Simulation summary

- Ni4InSb (110) in No. 63, thickness t = 10.9 Å: vdW-DF-C09 (remark: doubtful: it includes the strain energy of another functional's geometry) surface energy 1.95 J/m²